| Crystal | Space group | System | Theory | Reaction energy for hydrolysis to H2Se [eV per H₂O] |
|---|---|---|---|---|
| Zn8Se7S | F-43m | anion: Se | HSE06 | 0.57 |